C₁₂H₁₄Cl₂N₄Pd₂ in No. 14 by r²SCAN+rVV10 → mean Bader basin volume V_Bader of Pd 18.9 Å³, mean Bader basin volume V_Bader of C 10.3 Å³, mean Bader basin volume V_Bader of N 12.0 Å³, mean Bader basin volume V_Bader of H 5.0 Å³, mean Bader basin volume V_Bader of Cl 31.4 Å³
AgAl₆ in No. 166 by r2SCAN → mean Bader basin volume V_Bader of Ag 19.0 Å³, mean Bader basin volume V_Bader of Al 15.6 Å³
Y2MgCoC in P4/mmm by r2SCAN → mean Bader basin volume V_Bader of Y 18.1 Å³, mean Bader basin volume V_Bader of Mg 23.4 Å³, mean Bader basin volume V_Bader of Co 21.4 Å³, mean Bader basin volume V_Bader of C 14.5 Å³
Ca3Y3MgS8 in R-3m by r2SCAN → mean Bader basin volume V_Bader of Ca 13.2 Å³, mean Bader basin volume V_Bader of Y 14.7 Å³, mean Bader basin volume V_Bader of Mg 5.8 Å³, mean Bader basin volume V_Bader of S 31.8 Å³